Calculated properties

compound, space group, system, theory, remark, result
Mo(N(CH3)2)4 adsorbed on Mo(110), -, -, rev-vdW-DF2, "some starts fell apart, so it may be short-lived", shortest adsorbate-surface Mo-Mo bond length 2.58 Å; closest N(ads)–Mo(surf) contact 2.17 Å; longest Mo–N bond in the adsorbed species 2.36 Å; longest C–N bond in the adsorbed species 1.48 Å; molybdenum–carbon bond length in the adsorbate 2.67 Å
Cu_6/Si₀.₅Ge₀.₅(100)-(2×1) with each surface dimer atom capped by one H, -, -, r²SCAN+rVV10, "this method missed its lab check; reactions weren't searched for, so a lower one may exist", energy of the configuration with broken surface bonds relative to the lowest-energy intact one -1.97 eV
cubic NiSi₂, No. 225, platinum dopant on a silicon site, RPBE + defect scattering theory, not checked against measurements; the real crystal may never be dilute in its defects, dρ_0/dc (c → 0) 13.2 μΩ cm per at.%
the aqueous cleavage of the Ge-Si bond of GeH(SiH3)(OH)-SiH3 (a cluster model of SiGe) by water, -, "3 further explicit waters, in pure water, direct path with no adduct", DLPNO-CCSD(T)/CBS//B3LYP-D4 plus ωB97M-V/SMD solvation, this method missed its lab check; the change with temperature is unreliable; ωB97M-V's barriers for Ge and SiGe are far above those from measured etch rates, lg(k/s⁻¹) per bond from Eyring theory in pure H2O at 80 °C -15.5; lg(k/s⁻¹) per bond from Eyring theory in pure H2O at 160 °C -11.8